Computed values

DFT-HSE06 run on orthorhombic BeMgK₂P₂ in Ibam, #72 finished: calculated band gap = 2.42 eV
DFT-HSE06 run on monoclinic RhBi₂S₄Br in C2/m, #12 finished: calculated band gap = 1.45 eV
DFT-r2SCAN run on ellisite (Tl₃AsS₃) finished: density = 6.72 g/cm³, energy above competing phases = 6 meV/atom, cohesive energy = 2.97 eV/atom [expt.: density = 7.1 g/cm³ (ellisite, synthetic)]
DFT-r2SCAN run on monoclinic Ti₃Se₂S₂Br₄ in P2/m, #10 finished: formation energy = -1.36 eV per atom